Simulation summary

Crystal  System  Functional  Quadrupole coupling eQVzz/h of ⁶⁹Ga [MHz]  Field-gradient asymmetry η  Net spin on the atom (in its Voronoi cell) [electrons]  Net p spin on the atom (in its PAW sphere) [electrons]  Net d spin on the atom (in its PAW sphere) [electrons]
α-gallium nitride  B_Ga–F_i, charge 0, spin 1/2, about Cs symmetry, nucleus: Ga with 4 N at 1.94 to 1.96 Å, 2.97 Å from the atom with the most spin, mean of 2 alike  HSE06 hybrid DFT  6.54  0.13  0.001  -0.001  0.001